[r2SCAN on HSE06 geometries] wurtzite GaN [P63mc], B on Ga's site next to a vacancy of Ga, charge 0, spin 3/2, about C1 symmetry, nucleus: Ga with 4 N at 1.92 to 1.95 Å, 5.44 Å from the atom with the most spin: ⁶⁹Ga quadrupole coupling constant = 10.4 MHz, Voronoi spin population of the atom = -0.007 electrons